Calculated properties

* cesium sodium erbium fluoride Cs₂NaErF₆ (Fm-3m): DFT (r2SCAN) minimum erbium–fluorine bond distance d_min 2.15 angstrom, minimum sodium–fluorine bond distance d_min 2.34 angstrom, minimum cesium–fluorine bond distance d_min 3.18 angstrom
* M'-LuTaO₄ (P2/c): DFT (r2SCAN) incompressibility 134 GPa
* intermetallic CaYAg₂ (P4/mmm): DFT (r2SCAN) average volume of calcium atoms by Bader partitioning 15.5 Å3, average volume of yttrium atoms by Bader partitioning 17.0 Å3, average volume of silver atoms by Bader partitioning 32.8 Å3
* intermetallic YMgGa₄ (Immm): DFT (r2SCAN) mean atoms-in-molecules (AIM) charge on Y 1.52 e, mean atoms-in-molecules (AIM) charge on Mg 1.53 e, mean atoms-in-molecules (AIM) charge on Ga -0.76 e
* hafnium niobium boride HfNb₈B₁₂ (Immm): DFT (r2SCAN) ρ × λ (worst axis) 20.4 ×10⁻¹⁶ Ω m²
* Na2BeGeAs2 (P3m1): DFT (r2SCAN) formation energy from the elements -0.43 eV atom⁻¹
* intermetallic YZnIn (P-6m2): DFT (r2SCAN) plasma frequency ω_p 4.90 eV, root-mean-square Fermi velocity 6.21 ×10⁵ m/s, λ × ρ_0 13.4 ×10⁻¹⁶ Ω m², smallest principal plasma frequency 4.60 eV, max. plasma freq. 5.45 eV, ρλ product along the best axis 10.2 ×10⁻¹⁶ Ω m²
* rubidium strontium neptunium telluride Rb₂SrNpTe₄ (P2/m): r²SCAN+rVV10 shifted to the HSE06 gap long-wavelength refractive index 2.46, electronic contribution to the dielectric constant 6.05, refractive index at 589 nm 2.53, long-wavelength Δn 0.272, optical anisotropy Δn (589 nm) 0.418, absorption threshold for vertical transitions at α = 1 μm⁻¹ 1.40 eV
* calcium rhodium germanide Ca₃Rh₂Ge₇ (Cmmm): DFT (r2SCAN) average volume of calcium atoms by Bader partitioning 13.6 Å3, average volume of rhodium atoms by Bader partitioning 21.8 Å3, average volume of germanium atoms by Bader partitioning 22.1 Å3
* Li2MnPuSe4 (P2/m): DFT (r2SCAN) plasma frequency ω_p 1.15 eV, root-mean-square Fermi velocity 1.71 ×10⁵ m/s, λ × ρ_0 77.6 ×10⁻¹⁶ Ω m², smallest principal plasma frequency 0.87 eV, max. plasma freq. 1.43 eV, ρλ product along the best axis 55.1 ×10⁻¹⁶ Ω m²
* CuPdP₂O₇ (C2): r²SCAN+U formation energy from the elements -1.79 eV atom⁻¹
* C13H8Br2ClNO (P-1): r²SCAN+rVV10 V_zz(O) 13.3 ×10²¹ V/m², electric field gradient asymmetry η at the oxygen nucleus 0.32, magnitude of C_Q(O) 8.24 MHz, frequency of the uppermost O NQR line 2.42 MHz, V_zz(N) -7.67 ×10²¹ V/m², electric field gradient asymmetry η at the nitrogen nucleus 0.01
* intermetallic CaLa₃Pd₁₂ (P4/mmm): DFT (r2SCAN) N_3d(E_F) of Ca in states/(eV·Ca atom) 0.21, N_5d(E_F) of La in states/(eV·La atom) 0.36, N_4f(E_F) of La in states/(eV·La atom) 0.026, N_4d(E_F) of Pd in states/(eV·Pd atom) 0.092
* intermetallic AgGa₆Al₂ (P-6m2): DFT (r2SCAN) formation energy from the elements 0.11 eV atom⁻¹
* titanium iron silicide Ti₆FeSi₂ (P-62m): DFT (r2SCAN) N_3d(E_F) of Ti in states/(eV·Ti atom) 0.87, N_3d(E_F) of Fe in states/(eV·Fe atom) 0.75, N_3p(E_F) of Si in states/(eV·Si atom) 0.14
* BaAgSeI (R-3m): r²SCAN+rVV10 energy above the hull (EAH) 81 meV atom⁻¹, E_coh 3.75 eV atom⁻¹, ρ 5.45 g/cc, spin-orbit-corrected formation energy per atom -1.352 eV atom⁻¹
* intermetallic WFeAl (I4mm): DFT (r2SCAN) calculated E_g^SOC 0.00 eV
* CaAu2Zn3 (P6/mmm): DFT (r2SCAN) Fermi-level density of states g(E_F) in the presence of SOC 0.36 per eV per atom
* HfIr3Al2 (P4/mmm): DFT (r2SCAN) elastic tensor component C11 449 GPa, elastic tensor component C12 108 GPa, elastic tensor component C13 165 GPa, elastic tensor component C33 415 GPa, elastic tensor component C44 113 GPa, elastic tensor component C66 101 GPa
* C₇H₁₅N₃O₅ (P2₁): r²SCAN+rVV10 energy above the hull (EAH) 109 meV atom⁻¹, E_coh 4.45 eV atom⁻¹, ρ 1.54 g/cc
* intermetallic Hf₃Ir₅ (Cmmm): DFT (r2SCAN) minimum hafnium–iridium bond distance d_min 2.68 angstrom
* ZnCr2Te4 (Fd-3m): r²SCAN+rVV10 magnitude of m_s(Cr) with SOC 3.12 μB, net spin moment with SOC 6.02 μB per formula unit
* LiBa2Pd4Bi3 (P-4m2): r²SCAN+rVV10 N_5d(E_F) of Ba in states/(eV·Ba atom) 0.45, N_4d(E_F) of Pd in states/(eV·Pd atom) 0.30, N_6s(E_F) of Bi in states/(eV·Bi atom) 0.024, N_6p(E_F) of Bi in states/(eV·Bi atom) 0.59
* C₅H₁₁GdO₈ (P2₁/m): r²SCAN+rVV10 band gap pressure coefficient 67.2 meV/GPa, calculated band-gap deformation potential dE_g/d ln V -1.39 eV, calculated dE_g^dir/d ln V -1.28 eV, relative change in magnetic moment per unit volumetric strain, (dM/M)/(dV/V) 0.00, K 20.7 GPa